Computed values

Compound, Space group, Theory, Anisotropic Eliashberg Tc (r2SCAN) [K], experiment
PdIn2Te3, P-3m1, anisotropic Eliashberg theory in r2SCAN, 4.1, -
MgRhTe (magnesium rhodium telluride), F-43m, anisotropic Eliashberg theory in r2SCAN, 0.7, -
La2Pt intermetallic, Pnma, anisotropic Eliashberg theory in r2SCAN, 3.6, -
PdH (palladium hydride), P63mc, anisotropic Eliashberg theory in r2SCAN, 2.4, "PdH (Fm-3m): superconducting temperature = 9 K (approximate, H/Pd about 1)"
TcRu2Si2 (technetium ruthenium silicide), I4mm, anisotropic Eliashberg theory in r2SCAN, 6.0, -
NaAuSn, Pnma, anisotropic Eliashberg theory in r2SCAN, 0.0, -
SrCd2Ge2 (strontium cadmium germanide), I4/mmm, anisotropic Eliashberg theory in r2SCAN, 6.6, -
Ti2ZnAl, P4/mmm, anisotropic Eliashberg theory in r2SCAN, 0.7, -
ScMo3B4 (scandium molybdenum boride), Pmm2, anisotropic Eliashberg theory in r2SCAN, 0.2, -
CuSn3As4 (copper tin arsenide), P-43m, anisotropic Eliashberg theory in r2SCAN, 2.3, -
D019 YAl3, P63/mmc, anisotropic Eliashberg theory in r2SCAN, 0.0, -
ThRu2B2 (thorium ruthenium boride), Fddd, anisotropic Eliashberg theory in r2SCAN, 0.0, -